HfZr3N2 (P-3m1)
functional: DFT (r2SCAN)
elongation of the crystal's equilibrium form: 1.07
Wulff shape flatness: 1
Wulff-shape surface energy Σγ_hkl A_hkl/ΣA_hkl: 1.74 J m-2
5 nm particle formation energy: -1.109 eV per atom
equilibrium morphology sphericity: 0.89

monoclinic Sc6N5H (C2/m)
functional: DFT (r2SCAN)
elongation of the crystal's equilibrium form: 1.02
Wulff shape flatness: 1.011
surface area fraction of the dominant form on the equilibrium crystal shape: 65 %
Wulff-shape surface energy Σγ_hkl A_hkl/ΣA_hkl: 1.45 J m-2
5 nm particle formation energy: -1.764 eV per atom
equilibrium morphology sphericity: 0.82

orthorhombic Gd2ZrO5 (Cmcm)
functional: DFT (r2SCAN)
elongation of the crystal's equilibrium form: 1.07
Wulff shape flatness: 1.281
surface area fraction of the dominant form on the equilibrium crystal shape: 47 %
Wulff-shape surface energy Σγ_hkl A_hkl/ΣA_hkl: 0.94 J m-2
5 nm particle formation energy: -3.574 eV per atom
equilibrium morphology sphericity: 0.87

hexagonal perovskite Ba5Nb4O15
functional: r2SCAN+rVV10
elongation of the crystal's equilibrium form: 1
Wulff shape flatness: 1.253
Wulff-shape surface energy Σγ_hkl A_hkl/ΣA_hkl: 1.08 J m-2
5 nm particle formation energy: -3.158 eV per atom
equilibrium morphology sphericity: 0.94

orthorhombic Ba7Al4Ge9 (Fmm2)
functional: r2SCAN+rVV10
elongation of the crystal's equilibrium form: 1.04
Wulff shape flatness: 1.07
surface area fraction of the dominant form on the equilibrium crystal shape: 36 %
Wulff-shape surface energy Σγ_hkl A_hkl/ΣA_hkl: 0.77 J m-2
5 nm particle formation energy: -0.461 eV per atom
equilibrium morphology sphericity: 0.95

cubic UNi4Zn (F-43m)
functional: DFT (r2SCAN)
elongation of the crystal's equilibrium form: 1
Wulff shape flatness: 1
Wulff-shape surface energy Σγ_hkl A_hkl/ΣA_hkl: 1.98 J m-2
5 nm particle formation energy: -0.062 eV per atom
equilibrium morphology sphericity: 0.98

orthorhombic ScTi3N4 (Cmmm)
functional: DFT (r2SCAN)
elongation of the crystal's equilibrium form: 1
Wulff shape flatness: 1
Wulff-shape surface energy Σγ_hkl A_hkl/ΣA_hkl: 1.45 J m-2
5 nm particle formation energy: -1.859 eV per atom
equilibrium morphology sphericity: 0.81

orthorhombic Ti4SiC2 (Cmcm)
functional: DFT (r2SCAN)
elongation of the crystal's equilibrium form: 1.1
Wulff shape flatness: 1.017
surface area fraction of the dominant form on the equilibrium crystal shape: 52 %
Wulff-shape surface energy Σγ_hkl A_hkl/ΣA_hkl: 2.17 J m-2
5 nm particle formation energy: -0.646 eV per atom
equilibrium morphology sphericity: 0.89

ThCr2Si2-type LaCo2Si2 (I4/mmm)
functional: DFT (r2SCAN)
elongation of the crystal's equilibrium form: 1
Wulff shape flatness: 1.38
Wulff-shape surface energy Σγ_hkl A_hkl/ΣA_hkl: 1.51 J m-2
5 nm particle formation energy: -0.453 eV per atom

tetragonal Hf3Tc2In (P4/mmm)
functional: DFT (r2SCAN)
elongation of the crystal's equilibrium form: 1
Wulff shape flatness: 1.429
surface area fraction of the dominant form on the equilibrium crystal shape: 29 %
Wulff-shape surface energy Σγ_hkl A_hkl/ΣA_hkl: 2.00 J m-2
5 nm particle formation energy: -0.203 eV per atom
equilibrium morphology sphericity: 0.93

polydymite (trinickel tetrasulfide)
functional: r2SCAN+rVV10
remark: with most of the surface rearranged
elongation of the crystal's equilibrium form: 1
Wulff shape flatness: 1
Wulff-shape surface energy Σγ_hkl A_hkl/ΣA_hkl: 0.949 J m-2
5 nm particle formation energy: -0.393 eV per atom

cubic YSc3O6 (Ia-3)
functional: DFT (r2SCAN)
elongation of the crystal's equilibrium form: 1
Wulff shape flatness: 1
surface area fraction of the dominant form on the equilibrium crystal shape: 100 %
Wulff-shape surface energy Σγ_hkl A_hkl/ΣA_hkl: 1.072 J m-2
5 nm particle formation energy: -3.710 eV per atom
equilibrium morphology sphericity: 0.85

monoclinic Cr3Ir7 (C2/m)
functional: DFT (r2SCAN)
elongation of the crystal's equilibrium form: 1.02
Wulff shape flatness: 1.01
Wulff-shape surface energy Σγ_hkl A_hkl/ΣA_hkl: 2.70 J m-2
5 nm particle formation energy: 0.063 eV per atom
equilibrium morphology sphericity: 0.92

α-quartz beryllium difluoride
functional: DFT (r2SCAN)
elongation of the crystal's equilibrium form: 1
Wulff shape flatness: 1
surface area fraction of the dominant form on the equilibrium crystal shape: 27 %
Wulff-shape surface energy Σγ_hkl A_hkl/ΣA_hkl: 0.84 J m-2
5 nm particle formation energy: -3.432 eV per atom
equilibrium morphology sphericity: 0.96

orthorhombic LaMnSi2 (Cmcm)
functional: DFT (r2SCAN)
elongation of the crystal's equilibrium form: 1.016
Wulff shape flatness: 1.22
surface area fraction of the dominant form on the equilibrium crystal shape: 40 %
Wulff-shape surface energy Σγ_hkl A_hkl/ΣA_hkl: 1.08 J m-2
5 nm particle formation energy: -0.489 eV per atom
equilibrium morphology sphericity: 0.92

tetragonal CePt3B (P4mm)
functional: DFT (r2SCAN)
elongation of the crystal's equilibrium form: 1
Wulff shape flatness: 1.057
surface area fraction of the dominant form on the equilibrium crystal shape: 67 %
Wulff-shape surface energy Σγ_hkl A_hkl/ΣA_hkl: 1.36 J m-2
5 nm particle formation energy: -0.790 eV per atom
equilibrium morphology sphericity: 0.92

cubic ordered Mg0.75Hg0.25Se (P-43m)
functional: r2SCAN+rVV10
elongation of the crystal's equilibrium form: 1
Wulff shape flatness: 1
Wulff-shape surface energy Σγ_hkl A_hkl/ΣA_hkl: 0.556 J m-2
5 nm particle formation energy: -1.017 eV per atom
equilibrium morphology sphericity: 0.93

Sc3SiTe2 (C2/m)
functional: r2SCAN+rVV10
elongation of the crystal's equilibrium form: 1
Wulff shape flatness: 1.001
surface area fraction of the dominant form on the equilibrium crystal shape: 66 %
Wulff-shape surface energy Σγ_hkl A_hkl/ΣA_hkl: 0.73 J m-2
5 nm particle formation energy: -1.055 eV per atom
equilibrium morphology sphericity: 0.81

hexagonal DyRhBi (P-62m)
functional: r2SCAN+rVV10
elongation of the crystal's equilibrium form: 1
Wulff shape flatness: 1.09
surface area fraction of the dominant form on the equilibrium crystal shape: 69 %
Wulff-shape surface energy Σγ_hkl A_hkl/ΣA_hkl: 1.13 J m-2
5 nm particle formation energy: -0.671 eV per atom
equilibrium morphology sphericity: 0.94

Ga2IrO6 (Pnnm)
functional: DFT (r2SCAN)
elongation of the crystal's equilibrium form: 1.09
Wulff shape flatness: 1.447
Wulff-shape surface energy Σγ_hkl A_hkl/ΣA_hkl: 0.70 J m-2
5 nm particle formation energy: -1.297 eV per atom

Ir4BeGa3 (P4/mmm)
functional: DFT (r2SCAN)
elongation of the crystal's equilibrium form: 1
Wulff shape flatness: 1
surface area fraction of the dominant form on the equilibrium crystal shape: 66 %
Wulff-shape surface energy Σγ_hkl A_hkl/ΣA_hkl: 1.684 J m-2
5 nm particle formation energy: -0.318 eV per atom
equilibrium morphology sphericity: 0.92

cubic PbSi7 (P-43m)
functional: r2SCAN+rVV10
elongation of the crystal's equilibrium form: 1
Wulff shape flatness: 1
surface area fraction of the dominant form on the equilibrium crystal shape: 40 %
Wulff-shape surface energy Σγ_hkl A_hkl/ΣA_hkl: 1.25 J m-2
5 nm particle formation energy: 0.384 eV per atom
equilibrium morphology sphericity: 0.98

tetragonal Ga2SiTe (I-42d)
functional: DFT (r2SCAN)
elongation of the crystal's equilibrium form: 1.08
Wulff shape flatness: 1
surface area fraction of the dominant form on the equilibrium crystal shape: 32 %
Wulff-shape surface energy Σγ_hkl A_hkl/ΣA_hkl: 0.725 J m-2
5 nm particle formation energy: -0.052 eV per atom
equilibrium morphology sphericity: 0.97

cubic Y4MgGa12 (Im-3m)
functional: r2SCAN+rVV10
elongation of the crystal's equilibrium form: 1
Wulff shape flatness: 1
Wulff-shape surface energy Σγ_hkl A_hkl/ΣA_hkl: 1.097 J m-2
5 nm particle formation energy: -0.385 eV per atom
equilibrium morphology sphericity: 0.96

monoclinic Rb2CrS3 (C2/c)
functional: r2SCAN+rVV10
elongation of the crystal's equilibrium form: 1.05
Wulff shape flatness: 1.46
surface area fraction of the dominant form on the equilibrium crystal shape: 35 %
Wulff-shape surface energy Σγ_hkl A_hkl/ΣA_hkl: 0.31 J m-2
5 nm particle formation energy: -1.100 eV per atom
equilibrium morphology sphericity: 0.90

eta-Ti3N2
functional: DFT (r2SCAN)
elongation of the crystal's equilibrium form: 1.1
Wulff shape flatness: 1
surface area fraction of the dominant form on the equilibrium crystal shape: 91 %
Wulff-shape surface energy Σγ_hkl A_hkl/ΣA_hkl: 1.823 J m-2
5 nm particle formation energy: -1.488 eV per atom
equilibrium morphology sphericity: 0.83

orthorhombic Sr3GaP3 (Cmce)
functional: r2SCAN+rVV10
elongation of the crystal's equilibrium form: 1.22
Wulff shape flatness: 1.04
surface area fraction of the dominant form on the equilibrium crystal shape: 35 %
Wulff-shape surface energy Σγ_hkl A_hkl/ΣA_hkl: 0.68 J m-2
5 nm particle formation energy: -1.038 eV per atom
equilibrium morphology sphericity: 0.856

FeCo2Pb3 (Pmma)
functional: DFT (r2SCAN)
elongation of the crystal's equilibrium form: 1.01
Wulff shape flatness: 1.12
Wulff-shape surface energy Σγ_hkl A_hkl/ΣA_hkl: 0.656 J m-2
5 nm particle formation energy: 0.448 eV per atom
equilibrium morphology sphericity: 0.94

Al2MoO6 (P42/mnm)
functional: DFT (r2SCAN)
elongation of the crystal's equilibrium form: 1.71
Wulff shape flatness: 1
surface area fraction of the dominant form on the equilibrium crystal shape: 44 %
Wulff-shape surface energy Σγ_hkl A_hkl/ΣA_hkl: 1.006 J m-2
5 nm particle formation energy: -2.634 eV per atom
equilibrium morphology sphericity: 0.89

tetragonal Hf3Ge2 (P4/mbm)
functional: DFT (r2SCAN)
elongation of the crystal's equilibrium form: 1.01
Wulff shape flatness: 1
surface area fraction of the dominant form on the equilibrium crystal shape: 56 %
Wulff-shape surface energy Σγ_hkl A_hkl/ΣA_hkl: 1.93 J m-2
5 nm particle formation energy: -0.476 eV per atom
equilibrium morphology sphericity: 0.96

orthorhombic Ti3MoRh (Cmcm)
functional: DFT (r2SCAN)
elongation of the crystal's equilibrium form: 1
Wulff shape flatness: 1.19
surface area fraction of the dominant form on the equilibrium crystal shape: 23 %
Wulff-shape surface energy Σγ_hkl A_hkl/ΣA_hkl: 2.25 J m-2
5 nm particle formation energy: -0.168 eV per atom
equilibrium morphology sphericity: 0.94

orthorhombic lutetium orthoaluminate (Pnma)
functional: DFT (r2SCAN)
elongation of the crystal's equilibrium form: 1.05
Wulff shape flatness: 1.06
Wulff-shape surface energy Σγ_hkl A_hkl/ΣA_hkl: 1.77 J m-2
5 nm particle formation energy: -3.465 eV per atom